First-principles data

formula; symmetry; system; functional; log₁₀ σ_Li (ionic, 1200 K, 2% of Li sites vacant, universal-potential MD, value or upper limit) [S/cm]; Ea for Li diffusion (2% Li-site vacancies, uMLIP-MD) [eV]
LiRhSiO4; Imma, orthorhombic; element: Li, temperature: 1200, vacancies: 2; PET-MAD, by classical dynamics; -0.99; 0.59